First-principles data

| compound | space group | method | net magnetic moment μ [Bohr magnetons per atom] |
|---|---|---|---|
| Co1 O3 Tl2 | P2_1, monoclinic | r2SCAN+U | 0.00 |
| Be2 Gd1 | Fd-3m, cubic | PBE | 0.00 |
| Co2 In1 Se2 | I4/mmm, tetragonal | r2SCAN | 0.00 |
| La1 O6 Sb1 Sr2 | R-3, rhombohedral | r2SCANh | 0.00 |